DFT results

4H-carborundum, magnesium substituting for silicon adjacent to boron substituting for silicon, 4H polytype, charge -2, C1 symmetry
functional: HSE06 at r2SCAN's lattice
length of the shortest B–C bond at the defect center: 1.665 Å